Calculated properties

Fe (Im-3m) (under (110)[001] shear, all other stress components relaxed) was studied in DFT (r2SCAN) (remark: functionals differ widely for this metal), where its true shear stress (at 1.4% shear strain) equals 1.49 GPa, its true shear stress (at 3.5% shear strain) equals 3.51 GPa, its true shear stress (at 7% shear strain) equals 6.43 GPa, its true shear stress (at 10.5% shear strain) equals 9.46 GPa, its true shear stress (at 14% shear strain) equals 12.0 GPa and its true shear stress (at 17.5% shear strain) equals 13.8 GPa.

Within optB86b-vdW on r2SCAN geometries, vacancy-assisted Na migration in NbSi2 (P6222) (Si-site substitutional–vacancy pair, vacancy also on the Si site) (remark: not checked against measurements; activation energies built on it missed their lab check) is found to have a migration barrier (along [001]) of 1.35 eV, a upper bound on the migration barrier (in all three dimensions) of 1.55 eV and a top of the highest hop in which the guest moves (above the lowest guest-vacancy pair) of 0.08 eV.

Within rev-vdW-DF2, the reaction Al(CH3CH(CH2)CH3)3* → Al(CH3CH(CH2)CH3)2* + CH3CH(CH2)CH3* on Al/Ni-terminated NiAl(110) precovered with 1.2 acac per nm² (1.64 nm² cell, acac: acetylacetonate) (remark: the saddle has no imaginary mode on a rigid slab) is found to have a Al-C distance in the transition state (breaking bond) of 2.91 Å, a net Bader charge on the adsorbate in the transition state of 0.09 e and a zero-point correction to the forward barrier of -0.02 eV.

F on As's site in free-standing monolayer arsenene (buckled honeycomb) was studied in hybrid DFT (HSE06) (remark: depends on the cell's size; the same atoms are lower as another defect; not checked against measurements), where its formation energy when neutral (from F2 gas and solid As) equals -0.93 eV and its formation energy when neutral (with As from the monolayer itself and the rest from the elements) equals -0.95 eV.

Within r2SCAN on HSE06 geometries, the complex formed by the Cu interstitial and Hf-site Lu in monoclinic HfO2 (charge +1, spin 1/2, about C1 symmetry, nucleus: O with 1 Cu at 1.91 Å and 3 Hf at 2.13 to 2.19 Å, 1.91 Å from the atom with the most spin) is found to have a quadrupole coupling eQVzz/h of ¹⁷O of -3.43 MHz and a net spin on the atom (in its Voronoi cell) of 0.105 electrons.

a shorted metal-ferroelectric-metal structure of Pca2_1 ZrO2(001) with Ti-terminated TiN(111) as top and bottom electrodes (8 cation planes thick, rock-salt TiN strained to fit the film, abrupt single-domain model, polarization counted from cubic fluorite, with 1/2 F added for each outermost cation at its top interface, polarized toward the top interface) was studied in spin-polarized r2SCAN+rVV10 on geometries relaxed without spin (remark: the same calculation in HSE06 missed its lab check), where its electron barrier (interface that the polarization points away from) equals 0.85 eV, its electron barrier (interface that the polarization points toward) equals 0.84 eV, its hole barrier (interface that the polarization points away from) equals 3.58 eV and its hole barrier (interface that the polarization points toward) equals 3.60 eV.

Within HSE06 on r2SCAN geometries, an O atom (bonded to 2 In and 1 Ga; 3.19 Å from the defect) at an O vacancy (charge 0; the missing O was bonded to 1 In and 2 Ga; nearest metals In at 1.8 Å, Ga at 1.8 Å, Ga at 2.7 Å, Ga at 3.0 Å and In at 3.6 Å) in non-crystalline In-Ga oxide of metal composition In:Ga = 2:1 (remark: such values missed their lab check; a learned potential made the glass; the structure isn't a minimum in HSE06; it may ionize in a larger cell; the sign means little, as η is near 1) is found to have a quadrupole coupling C_Q of ¹⁷O of 5.07 MHz.

A surface O atom (bonded to 2 La, and to Zr of the adsorbate; 0.2 Å below the adsorbate-free surface's top heavy atom) beside the adsorbed product of the step O-H* + Zr(NEtMe)4 → O-Zr(NEtMe)3* + HNEtMe on La2O3(0001) (hexagonal, hydroxylated, 10.0 OH/nm²) (surface concentration Γ = 0.83 nm⁻²) was studied in PBEsol ΔSCF on r2SCAN+rVV10 geometries (remark: its lab check passed, but had no case like this; one of several forms of this termination; the surface is metastable, as it has a lower form; the product may have lower forms; a little less sure, as it converged slowly), where its core-level O 1s binding energy (from the vacuum level of the adsorbate-free surface, calibrated to one measured line) equals 532.88 eV.

Within binary-encounter-Bethe (BEB) theory on Hartree-Fock orbitals with an ωB97M-V threshold, gaseous GeCl2(py) (name: dichloro(pyridine)germanium) (remark: this method missed its lab check) is found to have a peak total electron-impact ionization cross section of 21.3 Å².

Within harmonic transition-state theory on rev-vdW-DF2, the reaction Al(hfac)Cl* → Al(hfac)* + Cl* on Al/Cu-terminated θ-CuAl2(101) (hfac: hexafluoroacetylacetonate) (remark: this method missed its lab check on barriers) is found to have a log10 of the forward rate constant in s⁻¹ (200 °C) of 6.9, a log10 of the forward rate constant in s⁻¹ (300 °C) of 8.0, a log10 of the forward rate constant in s⁻¹ (400 °C) of 8.7 and a log10 of the backward rate constant in s⁻¹ (300 °C, per site at unit coverages) of 10.9.

Within PBEsol on HSE06 geometries, the Cr interstitial in diamond-cubic Ge (Fd-3m) (at the measured lattice, charge +1, spin 5/2, about Td symmetry, nucleus: Ge with 4 Ge at 2.45 Å, 4.71 Å from the atom with the most spin, mean of 12 alike) (remark: the isotropic part lacks core polarization) is found to have an isotropic ⁷³Ge hyperfine coupling a of -1.97 MHz and an axial ⁷³Ge hyperfine coupling b (A∥ = a + 2b) of -0.06 MHz.

Within PBEsol on HSE06 geometries, an N vacancy (charge +1; 1.6 Å into the amorphous Si3N4 from the interface; nearest its centre are Si at 1.4 Å, Si at 1.5 Å and N at 2.4 Å) in a stack of Si3N4-covered Si(001) (remark: atoms' shifts narrowly missed their lab check; one small model of the interface) is found to have an initial-state Si 2p binding-energy shift caused by the defect (one atom 1.4 Å from the defect's centre) of 0.28 eV, an initial-state Si 2p binding-energy shift caused by the defect (one atom 1.5 Å from the defect's centre) of 0.45 eV, an initial-state N 1s binding-energy shift caused by the defect (one atom 2.4 Å from the defect's centre, the lower in value of 2 sorts there) of -0.08 eV, an initial-state N 1s binding-energy shift caused by the defect (one atom 2.4 Å from the defect's centre, the higher in value of 2 sorts there) of 0.58 eV, an initial-state N 1s binding-energy shift caused by the defect (one atom 2.5 Å from the defect's centre) of 0.50 eV and an initial-state Si 2p binding-energy shift caused by the defect (one atom 2.7 Å from the defect's centre) of 0.55 eV.

The complex formed by the Cu interstitial and Al-site Zn in sapphire (Al2O3) (charge +1, spin 1/2, about C1 symmetry, nucleus: Cu with 6 O at 1.95 to 2.09 Å, 1 Zn at 2.18 Å and 1 Al at 2.28 Å, part of the defect and with the most spin) was studied in PBEsol on HSE06 geometries (remark: not checked against measurements), where its quadrupole coupling eQVzz/h of ⁶³Cu equals 98.2 MHz.

CH3C(CH2)CH2* → CH3C(CH)CH2* + H* on η2-CuAl(001) (Al/Cu-terminated, axis convention b < c < a) was studied in rev-vdW-DF2 (remark: this method missed its lab check), where its activation barrier from the adsorbed reactant equals 1.34 eV.

N on O's site next to Nb on Zr's site in monoclinic ZrO2 (P21/c) (charge +1, spin 1/2, on the O site with 3 Zr at a mean 2.09 Å, about C1 symmetry, nucleus: O with 3 Zr at 2.03 to 2.18 Å, 2.81 Å from the atom with the most spin) was studied in PBEsol on HSE06 geometries (remark: this charge is never the stable one), where its isotropic ¹⁷O hyperfine coupling a equals -7.48 MHz, its axial ¹⁷O hyperfine coupling b (A∥ = a + 2b) equals -6.44 MHz, its quadrupole coupling eQVzz/h of ¹⁷O equals -0.91 MHz and its net spin on the atom (in its Voronoi cell) equals 0.041 electrons.

Within RPBE on r2SCAN+rVV10 geometries, Hf adatom on a free-standing 1T-TiS2 monolayer containing a single top-layer S vacancy (remark: not checked against measurements; the atom pulls one of the sheet's from its place) is found to have a barrier to pass through the sheet from its deepest site of 1.23 eV.